Calculated properties

[DFT (r2SCAN)] monoclinic RhGeTe (P21/c, #14): calculated least direct gap with spin-orbit coupling = 0.71 eV
[DFT (r2SCAN)] rhombohedral intermetallic Y4AgZn3 (R-3m, #166): elastic constant (C11) = 119 GPa, elastic constant (C12) = 43.8 GPa, elastic constant (C13) = 38.0 GPa, elastic constant (C33) = 126 GPa, elastic constant (C44) = 30.1 GPa, elastic constant (C14) = -9.5 GPa